DFT results

Ba2SbNbO6 [P4/mmm] by DFT (PBE) => formation energy -2.35 eV/atom